Crystal & Symmetry & System & Method & Remark & Result \\
\hline
AuS2Cl & C2221 & - & PET-OMat-S+D3(BJ) (machine-learned potential) & - & bulk modulus 19 GPa \\
COSe & R3m & constrained to the COS lattice & DD-PBE0 & - & calculated minimum vertical band gap 6.953 eV \\
FeCo$_6$Ga$_3$ & P2$_1$/m & +1.5% uniaxial deformation along [100] & DFT-HSE06 & - & calculated energy band gap 0.00 eV \\
Cr$_2$CoGe & P4/mmm & - & DFT-r2SCAN & without LO-TO splitting & highest phonon wavenumber at q = 0 (without LO–TO splitting) 314 cm⁻¹ \\
CaSnBi$_2$O$_8$ & Cmm2 & - & DFT-PBEsol & - & cell volume per atom 13.7 A^3/atom \\
Fe$_4$Rh$_5$Zn & P4/mmm & - & LAK & doubtful: it includes the strain energy of another functional's geometry & ΔE$_f$ -0.39 eV atom⁻¹ \\
P$_4$SiSe$_8$ & F$\bar{4}$3m & - & DFT-PBEsol & - & calculated minimum vertical band gap 1.055 eV \\
Cu$_2$GaTiS$_4$ & I$\bar{4}$ & - & DFT-PBEsol & - & net magnetization 0.12 μ_B/atom \\